tungsten trioxide (space group #129), -3% biaxial strain in the (001) plane / PBE (remark: doubtful) / harmonic mean of the directional hole effective masses 1.496 m_0
1:2 ordered perovskite barium magnesium niobate, at 7.5 GPa / r2SCAN (remark: doubtful) / harmonic mean of the directional hole effective masses 1.249 m_0
Al3In2N5 (space group #166) / r2SCAN (remark: doubtful) / harmonic mean of the directional hole effective masses 0.709 m_0
TiZrBa2O6 (space group #38), +1.12% shear strain between [010] and [100] / PBE+U (remark: doubtful) / harmonic mean of the directional hole effective masses 1.211 m_0
TiBaO2S (space group #6) / LDA / harmonic mean of the directional hole effective masses 0.593 m_0 / arithmetic mean of the Voigt and Reuss shear moduli 35.77 GPa / Young's modulus (Voigt–Reuss–Hill average) 92.14 GPa / polycrystalline Poisson's ratio ν (Hill average) 0.288 / longitudinal wave velocity of the polycrystalline aggregate 4.984 km s⁻¹
cubic SrHfO3 (space group Pm-3m) / PBEsol (remark: doubtful) / harmonic mean of the directional hole effective masses 1.211 m_0
NbGaC2 (space group #186) / r2SCAN / harmonic mean of the directional hole effective masses 0.662 m_0
SnZrBa2O6 (space group #123), +1.2% biaxial strain in the (001) plane / PBEsol (remark: doubtful) / harmonic mean of the directional hole effective masses 1.193 m_0
tetragonal ZrOS (space group P4/nmm), +3% uniaxial strain along [110], other dimensions held / PBEsol / harmonic mean of the directional hole effective masses 0.459 m_0 / elastic strain energy 10.84 meV/atom / σ (uniaxial, tension positive) 8.571 GPa
FePI (space group #31) / PBEsol+U / harmonic mean of the directional hole effective masses 0.458 m_0 / arithmetic mean of the Voigt and Reuss shear moduli 72.94 GPa / Young's modulus (Voigt–Reuss–Hill average) 173.9 GPa / polycrystalline Poisson's ratio ν (Hill average) 0.192 / longitudinal wave velocity of the polycrystalline aggregate 5.321 km s⁻¹
SnC3O8 (space group C2) / mBJ (remark: doubtful) / harmonic mean of the directional hole effective masses 2.961 m_0
AlInN2 (space group #8), +2.4% uniaxial strain along [010] / r2SCAN / harmonic mean of the directional hole effective masses 0.512 m_0 / elastic strain energy 5.124 meV/atom / σ (uniaxial, tension positive) 5.311 GPa
lithium nitride hydride (space group #88), +2% biaxial strain in the (100) plane / r2SCAN / harmonic mean of the directional hole effective masses 2.494 m_0 / elastic strain energy 2.154 meV/atom / half-trace of the in-plane stress tensor (compression negative) 1.937 GPa
zirconium titanate (space group #65), +1% biaxial strain in the (001) plane / vdW-DF-C09 / harmonic mean of the directional hole effective masses 2.060 m_0
HfF2I2 (space group #65), at 1 GPa / PBE+D3(BJ) / harmonic mean of the directional hole effective masses 0.668 m_0
ZrHf2SiO8 (space group #3), on the lattice of Hf2ZrTiO8 / PBE (remark: doubtful) / harmonic mean of the directional hole effective masses 4.078 m_0
GaAlB2N4 (space group Cm) / WC / harmonic mean of the directional hole effective masses 0.673 m_0
PbTi2SnO6 (space group P4/mmm), at 3 GPa / PBE / harmonic mean of the directional hole effective masses 0.402 m_0
Al4P3As (space group #38) / WC / harmonic mean of the directional hole effective masses 0.298 m_0
B2NP (space group P-6m2), at 3 GPa / GFN1-xTB (tight binding) (remark: doubtful: it relaxed to a cell whose proportions differ from the given one's by over 8%) / harmonic mean of the directional hole effective masses 0.205 m_0
sodium metasilicate (space group #36), +2.4% biaxial strain in the (010) plane / PBEsol (remark: doubtful) / harmonic mean of the directional hole effective masses 3.245 m_0
MgSnO2, freestanding sheet, -1% biaxial strain in its plane / PBE (remark: doubtful) / harmonic mean of the directional hole effective masses 1.542 m_0
TiO2 (space group P3221), +2.4% biaxial strain in the (0001) plane, other dimensions held / r2SCAN (remark: doubtful) / harmonic mean of the directional hole effective masses 1.743 m_0; vs experiment: unstrained TiO2 (anatase, I41/amd): hole mass = 0.8 m_e
Cs2AgBiIBr5 (space group I4mm) / PBEsol / harmonic mean of the directional hole effective masses 0.328 m_0
Ti2Mg3O7 (space group #36), +2.4% biaxial strain in the (001) plane / mBJ / harmonic mean of the directional hole effective masses 1.387 m_0
B1 silver chloride / WC / harmonic mean of the directional hole effective masses 0.712 m_0
strontium stannate (space group #127), -0.75% biaxial strain in the (001) plane / PBE / harmonic mean of the directional hole effective masses 1.017 m_0 / elastic strain energy 1.363 meV/atom / half-trace of the in-plane stress tensor (compression negative) -1.885 GPa
PtHfS4 (space group #10), -1.5% uniaxial strain along [100] / optB88-vdW / harmonic mean of the directional hole effective masses 0.579 m_0
CuAu-ordered Ga2PAs (space group P-4m2) / PBE / harmonic mean of the directional hole effective masses 0.120 m_0
Sn2PbSrO6 (space group #123) / PBE+U (remark: doubtful) / harmonic mean of the directional hole effective masses 1.443 m_0
SnSi2O6 (space group #5), +2.4% biaxial strain in the (100) plane / revPBE+D3(BJ) / harmonic mean of the directional hole effective masses 3.117 m_0 / elastic strain energy 3.245 meV/atom / half-trace of the in-plane stress tensor (compression negative) 1.478 GPa
MoHfO5 (space group #6), +1.5% biaxial strain in the (001) plane, other dimensions held / PBEsol / harmonic mean of the directional hole effective masses 2.046 m_0 / elastic strain energy 5.563 meV/atom / half-trace of the in-plane stress tensor (compression negative) 4.756 GPa